DFT results

* NHNH adsorbed on Rh(100): optB88-vdW//rev-vdW-DF2 (remark: the same calculation in rev-vdW-DF2 missed its lab check on binding energies) ΔG of adsorption at 200 °C and a pressure of 10 Pa, harmonic adsorbate model -1.68 eV, ΔG of adsorption at 300 °C and a pressure of 10 Pa, harmonic adsorbate model -1.41 eV, ΔG of adsorption at 400 °C and a pressure of 10 Pa, harmonic adsorbate model -1.14 eV
* hydroxylated α-cristobalite SiO2(101) (single silanols, 4.9 OH/nm²), band of the O-H stretch of weakly hydrogen-bonded OH bonded to Si (one mode per cell) at the reacting site after the step O-SiMe3* + Sn(NMe2)4 → O-Sn(NMe2)3* + SiMe3(NMe2) (earlier: SiMe3(NMe2) binds at O-H and loses NMe2 as HNMe2), 1.6 nm² cell: r2SCAN+rVV10 (remark: not checked against measurements; the product may have lower forms) IR band intensity per simulation cell (electric field along the surface normal) 5.0 km/mol
* Ti2AlN [P63/mmc], point defect Cr_i: optB86b-vdW on r2SCAN geometries (remark: not checked against measurements) dissolution energy of Cr, referenced to bulk Cr 3.22 eV
* diamond cubic silicon, Au_Si–C_Si center, in its lowest form at each charge: r²SCAN ε(+/0) − E_v 0.11 eV, pressure coefficient of the (+1/0) charge transition level with respect to the valence band edge -1 meV/GPa, pressure coefficient of E_C − ε(+1/0) -17 meV/GPa